First-principles data

compound & symmetry & system & method & remark & result \\
\hline
Ag5Ge & C2/m & - & PET-MAD-S 1.6 (machine-learned potential) & - & lowest zone-center optical phonon frequency (negative if imaginary) 48.86 cm^-1 \\
ordered Cs0.5Rb0.5Br0.5I0.5 & No. 123 & -1% uniaxial strain parallel to [100] & GGA-PBEsol & - & lowest zone-center optical phonon frequency (negative if imaginary) 23.72 cm^-1; direction-averaged optical dielectric constant 2.743; directionally averaged long-wavelength refractive index 1.656 \\
Ga4P3As & R3m & - & GGA-PBEsol & - & lowest zone-center optical phonon frequency (negative if imaginary) 55.99 cm^-1 \\
SnSi5C6 & No. 115 & - & PET-MAD-S 1.6 (machine-learned potential) & - & lowest zone-center optical phonon frequency (negative if imaginary) 127.6 cm^-1 \\
Sr2V3O8 & No. 12 & - & MACE-MPA-0 (machine-learned potential) & - & lowest zone-center optical phonon frequency (negative if imaginary) 106.5 cm^-1 \\
Pb4Rh2Au2CN & No. 139 & - & MACE-MPA-0 (machine-learned potential) & - & lowest zone-center optical phonon frequency (negative if imaginary) -71.94 cm^-1 \\
Hg2Be3S4Se & No. 119 & - & PET-MAD-S 1.6 (machine-learned potential) & - & lowest zone-center optical phonon frequency (negative if imaginary) 24.99 cm^-1 \\
UCuP2 & No. 129 & - & r²SCAN & doubtful & lowest zone-center optical phonon frequency (negative if imaginary) 68.17 cm^-1 \\
CsAlTe2 & No. 15 & - & GGA-PBEsol & - & lowest zone-center optical phonon frequency (negative if imaginary) 23.84 cm^-1 \\
FeRh2Ga3 & No. 123 & - & HSE & - & lowest zone-center optical phonon frequency (negative if imaginary) 95.67 cm^-1 \\
La5Ag4Cd & No. 123 & - & PET-OMAD-S (machine-learned potential) & - & lowest zone-center optical phonon frequency (negative if imaginary) 26.92 cm^-1 \\
MnWSe4 & P2/c & - & PET-OMat-S (machine-learned potential) & - & lowest zone-center optical phonon frequency (negative if imaginary) 13.90 cm^-1 \\
Sn2ZrS6 & - & sheet & MACE-MPA-0 (machine-learned potential) & - & lowest zone-center optical phonon frequency (negative if imaginary) 33.67 cm^-1 \\
AgPd7Al8 & No. 8 & - & PET-OMat-S (machine-learned potential) & - & lowest zone-center optical phonon frequency (negative if imaginary) 67.19 cm^-1 \\
Sr2TeI2 & No. 166 & - & rev-vdW-DF2 & - & lowest zone-center optical phonon frequency (negative if imaginary) 45.20 cm^-1 \\
Cu2ZnGeSTe3 & No. 8 & - & MACE-MPA-0 (machine-learned potential) & - & lowest zone-center optical phonon frequency (negative if imaginary) 55.41 cm^-1 \\